Calculated properties

r2SCAN meta-GGA run on Zn interstitial in hydrogenated amorphous silicon nitride (a-SiN:H, 20 at.% H), charge state q = +1, lowest-energy site per supercell, averaged over supercells (remark: this method missed its lab check; the glass is a bond-switching model; the guest binds to a flaw of the glass in some cells) finished: nearest-neighbor distance of Zn = 2.10 angstrom
r2SCAN+rVV10 run on rutile TiO2, (110) film clamped to the lattice of RhO2, space group Cmm2, the ideal rutile cell's axes a ≤ b (remark: not checked against measurements) finished: unit-cell dimension a = 4.504 angstrom, b lattice parameter = 4.504 angstrom, unit-cell dimension c = 3.085 angstrom, Vf.u. = 31.29 Å^3, largest cell-angle deviation Δθ_max from 90° = 0.8 deg